DFT results

| formula | symmetry | method | remark | formation energy referenced to the F4̄3m phases of SiGe and TaGe [meV per atom] |
|---|---|---|---|---|
| TaSiGe2 | P-4m2 | RPA@r2SCAN | doubtful: the cell and its end members may not have kept one structure | 178.4 |